DFT results

PBE+D3(BJ) predicts that Re4Se3Te5 (space group Pm) has a formation energy per atom of 0.0 eV/atom. PBEsol gives MnFePtPd9 (space group P3m1) (remark: doubtful: it includes the strain energy of another functional's geometry) a formation energy per atom of -0.1 eV/atom. r2SCAN predicts that Te3MoO12 (space group P4/m) (remark: doubtful: it includes the strain energy of another functional's geometry) has a formation energy per atom of -1.1 eV/atom. WC predicts that FeZnTe2 (space group P-4m2) (remark: doubtful: it includes the strain energy of another functional's geometry) has a formation energy per atom of 0.1 eV/atom.